First-principles data

| formula | system | method | result |
|---|---|---|---|
| [As(H2PO4)(OH)2](aq) | trigonal pyramidal, singlet, ligand bound by 1 phosphoryl O, protonated at phosphoryl O ×2; ligand, in any protonation state: phosphate | ωB97M-V/SMD//B3LYP-D4 with no outer waters | intrinsic atomic orbital charge on As 1.44 e; intrinsic atomic orbital charge on the H2PO4 ligand -0.68 e; mean intrinsic atomic orbital charge per hydroxide ligand -0.38 e; intrinsic atomic orbital charge on the most positive H 0.424 e |
| [As(C3H2O4)(OH)4]⁻(aq) | trigonal bipyramidal, singlet, ligand bound by 1 carboxyl O; ligand, in any protonation state: malonate | ωB97M-V/SMD//B3LYP-D4 with no outer waters | intrinsic atomic orbital charge on As 2.16 e; intrinsic atomic orbital charge on the malonate ligand -1.43 e; mean intrinsic atomic orbital charge per hydroxide ligand -0.43 e; intrinsic atomic orbital charge on the most positive H 0.426 e |
| aqueous [AsO2(H3SiO4)(OH)]⁻ | tetrahedral, singlet, ligand bound by 1 O, protonated at O ×3; ligand, in any protonation state: silicate | ωB97M-V/SMD//B3LYP-D4 with no outer waters | intrinsic atomic orbital charge on As 2.13 e; intrinsic atomic orbital charge on the H3SiO4 ligand -0.57 e; intrinsic atomic orbital charge on the hydroxide ligand -0.43 e; mean intrinsic atomic orbital charge per oxo ligand -1.06 e; intrinsic atomic orbital charge on the most positive H 0.427 e |
| [As(C2H4NO2)(OH)2](aq) | seesaw, singlet, ligand bound by 1 amine N and 1 carboxyl O; ligand, in any protonation state: glycinate | ωB97M-V/SMD//B3LYP-D4 with no outer waters | intrinsic atomic orbital charge on As 1.34 e; intrinsic atomic orbital charge on the glycinate ligand -0.46 e; mean intrinsic atomic orbital charge per hydroxide ligand -0.44 e; intrinsic atomic orbital charge on the most positive H 0.408 e |